formula & space group & method & remark & top zone-centre optical mode [1/cm] \\
\hline
InGa2Sn & Fm-3m & GGA-PBEsol & without LO-TO splitting & 103 \\